Computed values

rVV10 predicts that In5Ga3Se5S3 (space group P3m1, #156) has a compression modulus of 30 GPa.
vdW-DF-C09 gives Li substituting for Zn (site 1 of 3) in Cd3Zn3S5Se (space group P1, #1) (1 in 6) (remark: doubtful: it includes the strain energy of another functional's geometry) a substitution energy of -0.13 eV.
vdW-DF2 gives Ca substituting for Sr (next to 5 Ga and 2 Ge) in Sr4Ga3Ge (space group Pmm2, #25) (1 in 16) a density of electronic states g(E) within roughly 0.4 eV on either side of the Fermi level of 0.736 states/eV per atom.
DFT-HSE06 predicts that In substituting for Ag in Sr2YAg2 (space group P4/mbm, #127) (1 in 12) (remark: doubtful: it includes the strain energy of another functional's geometry) has a substitution energy of -0.43 eV.